r2SCAN molecular dynamics run on SiC (P63mc), recoiling Si atom, 4H polytype, on one of the polytype's inequivalent sites, bonded to 4 C, 192-atom cell at 0 K, kicked about 3° off [0001], 3° from pointing at a bonded neighbour, on a line that passes 0.1 Å from the C atom 1.9 Å ahead, one trajectory after a recoil of 67.5 eV finished: number of carbon vacancies remaining = 1, number of silicon vacancies remaining = 0.00, total number of atoms left in interstitial, off-lattice or antisite positions = 4, number of atoms that replaced another atom of the same element = 1, distance between the initial and final positions of the primary knock-on atom (PKA) = 5.0 Å